Computed values

Ag2LiSbS4 (space group I-4), under uniaxial strain of -0.5% in the [110] direction / r2SCAN / average volume per atom 23 Å^3/atom
AlInPAs (space group R3m) / SevenNet-l3i5 (machine-learned potential) / average volume per atom 25 Å^3/atom
rock-salt barium monoxide (space group Fm-3m) / PET-OMAD-S (machine-learned potential) / average volume per atom 21 Å^3/atom
beryllium selenide (space group P4/nmm), under uniaxial strain of -1% in the [100] direction / LDA / average volume per atom 18 Å^3/atom
AlAgPtCu (space group F-43m) / BLYP / average volume per atom 16 Å^3/atom
PbMgCs2Cl6 (space group Fm-3m) / HSE06 / average volume per atom 31 Å^3/atom
HgCd2SeTe2 (space group Cm) / r2SCAN / average volume per atom 33 Å^3/atom
Si4Ge3C (space group P-43m) / HSE06 / average volume per atom 18 Å^3/atom
TiCu4Te4 (space group I-42m) / PBEsol / average volume per atom 23 Å^3/atom
Au2RbCs3Sb2 (space group Pm) / PBEsol+D3(BJ) (remark: doubtful: it relaxed to a cell whose proportions differ from the given one's by over 8%) / average volume per atom 35 Å^3/atom
SnHfSe2Te2 (space group P-3m1), under uniaxial strain of -3.6% in the [0001] direction / rev-vdW-DF2 / average volume per atom 28 Å^3/atom
Ge2Si (space group P-3m1), -0.75% (0001) biaxial strain / PBEsol / average volume per atom 22 Å^3/atom
Zr3Zn2O8 (space group C2/m) / PBEsol / average volume per atom 13 Å^3/atom
ZrYC2 (space group P4/mmm) / MACE-MPA-0 (machine-learned potential) / average volume per atom 15 Å^3/atom
AsOF (space group Pna21), +1% uniaxial strain along [001] / HSE06+D3(BJ) / average volume per atom 17 Å^3/atom
Nb3Ta4 (space group I4/mmm) / PET-OMat-S (machine-learned potential) / average volume per atom 18 Å^3/atom
ordered Sn0.5Ge0.25Si0.25 (space group P3m1) / r2SCAN / average volume per atom 28 Å^3/atom
Al2GaInN4 (space group Amm2) / PBEsol / average volume per atom 12 Å^3/atom
CuNiLa2C (space group P4/mmm) / r2SCAN / average volume per atom 21 Å^3/atom
Ga4CdP4Se (space group R3m) / HISS / average volume per atom 21 Å^3/atom
BiZrMg (space group P4/nmm) / PET-OMAD-S (machine-learned potential) / average volume per atom 24 Å^3/atom
ZnRbSb (space group F-43m) / LDA / average volume per atom 29 Å^3/atom
InGa2AsSb2 (space group Imm2), under uniaxial strain of +4.5% in the [001] direction / vdW-DF-C09 / average volume per atom 30 Å^3/atom
Ag4ZrSc (space group P4/mmm) / PBEsol / average volume per atom 18 Å^3/atom